Computed values

Calculations on Zn substituting for Al in ZrRuAl [P31m] (1 in 9) with r²SCAN yield an electronic density of states near the Fermi level (within about 0.4 eV) of 0.664 states/eV per atom.